Computed values

| Formula | Space group | Case | Theory | Remark | Result |
|---|---|---|---|---|---|
| gallium–rubidium neutral-atom pair in isolation | - | lowest-lying state found, unrestricted orbitals | scalar-relativistic r²SCAN | - | N↑ − N↓ at 1.2 Å separation 2; N↑ − N↓ at 1.3 Å separation 2; N↑ − N↓ at 1.4 Å separation 2; N↑ − N↓ at 1.5 Å separation 2; N↑ − N↓ at 1.6 Å separation 2; N↑ − N↓ at 1.8 Å separation 2 |
| Pb2ZrTiO6 | R3m | interstitial P | r2SCAN | - | Q_Bader(P), q = +5 3.29 e; Q_Bader(P), q = +3 2.51 e; Q_Bader(P), q = -1 0.05 e |
| amorphous Al2O3 with OH (rearranged, 0.9 HF adsorbed per nm²) | - | 1.11 nm^2 surface supercell | r²SCAN+rVV10 | a rebuilt layer, which a real surface needn't reach; from a provisional projection; one patch of a glass that a learned potential made | average ICOHP of the H-O bonds for added H coordinated to 1 O -9.00 eV; ICOBI bond index of the H–O bonds, averaged over added H with O coordination number 1 0.69 |
| theta-tantalum mononitride | No. 187 | r2SCAN lattice parameters and atomic positions | PBEsol | its Fermi surface is small, so slight doping could change this greatly | average Fermi velocity 4.30 ×10⁵ m/s |
| the reaction Ti(N(CH3)2)3(NH2)(Cp)* + H* → Ti(N(CH3)2)2(NH2)(Cp)* + HN(CH3)2* on N/Ti-terminated TiN(100) | - | - | optB88-vdW//rev-vdW-DF2 | this method puts whole depositions too far uphill | reaction energy with each species adsorbed separately -1.78 eV |
| amorphous SiO2 at a coverage of 4.1 OH/nm² after conversion of one O-H* site to O-Mo(NᵗBu)₂(NMe₂)* by Mo(NᵗBu)₂(NMe₂)₂ with release of HNMe₂ | - | reaction Mo(NtBu)2(NMe2)* + H2 → MoH(NtBu)(NHtBu)(NMe2)*, lateral cell area 1.45 nm², under 10 Pa of gas | transition-state theory on HSE06-D3(BJ)//r²SCAN+rVV10 | not checked against measurements; one patch of a glass that a learned potential made; the product can fall back, so it assumes a further step that takes 1 s; the slab has a lower form; with estimated vibrations | base-10 logarithm of the per-site net rate in s⁻¹ at 150 °C, assuming no competing reactions -15.2; base-10 logarithm of the per-site net rate in s⁻¹ at 250 °C, assuming no competing reactions -14.4; base-10 logarithm of the per-site net rate in s⁻¹ at 350 °C, assuming no competing reactions -13.9; base-10 logarithm of the per-site net rate in s⁻¹ at 450 °C, assuming no competing reactions -13.6 |
| 4H-SiC | P63mc | interstitial Ta, in its lowest form at each charge | HSE06 | not checked against measurements | minimum principal component of the elastic dipole tensor, charge state +3, Fermi level at the valence band maximum (positive for expansion) 23.7 eV; elastic dipole tensor, middle principal component, q = +3, EF at VBM, positive if the defect expands the lattice 26.3 eV; highest principal component of the elastic dipole tensor, P_max (charge state +3, Fermi level at the valence band maximum, positive for expansion of the host) 27.9 eV |
| beta-gallia | - | As substitutional on O, 3-fold Ga-coordinated O site, mean distance 1.87 Å, total magnetic moment 1 μB for q = +2 and 0 μB for q = +1, metastable configuration for q = +2 | r2SCAN | one charge is never the lowest (negative U); such values missed their lab check | full width at half maximum of the emission band at 0 K for electron capture at charge +2 0.52 eV |
| gaseous tetramethoxotitanium (Ti(OMe)4) | - | Ti atom (bonded to 4 O), isolated molecule | RPBE ΔSCF on r²SCAN+rVV10 geometries | less sure for a transition metal in a compound | XPS chemical shift of Ti 2p3/2 vs. Ti bonded to 4 Cl in TiCl4(g) -2.22 eV |
| polar orthorhombic HfO2 (space group 29) with cation-site Sb at 18.8% and compensating O vacancies on 4.69% of the O sublattice | - | zero stress, single Hf26Sb6O61 SQS, single domain, axis 1 ∥ long axis, axis 3 ∥ P (fluorite reference) | PBEsol | not checked against measurements | C11 269 GPa; C22 288 GPa; C33 300 GPa; C23 101 GPa; C13 76 GPa; C12 98 GPa |
| intermediate that forms as the OH⁻ ion splits the In–As bond of an aqueous InCl2(H2O)-AsH2 cluster used to model InAs | - | 3 further explicit waters, etchant at 1 mol/L, hydrolysis; at this point: with the bond whole and no new group other than water on the metal | B3LYP-D4/C-PCM | - | internuclear distance of the scissile In–As bond to the leaving group 2.862 Å |
| amorphous Si3N4 with 4.3 NH2 and 4.3 NH per nm² | - | reaction NH2* + FC6H4NH2 → C6H5FN* + NH3, 1.16 nm² cell, gas at 10 Pa | transition-state theory on rev-vdW-DF2//r²SCAN+rVV10 | this method missed its lab check on sticking probabilities; its edge-sharing tetrahedra may be unusually reactive; one patch of a glass that a learned potential made; the adsorbed and transition states count from slightly different forms of the surface; the slab has a lower form; with estimated vibrations | Arrhenius activation energy of the reaction from the adsorbed state at 250 °C 1.65 eV; common logarithm of the forward reaction rate coefficient (per second, from the adsorbed state) at 250 °C -4.0 |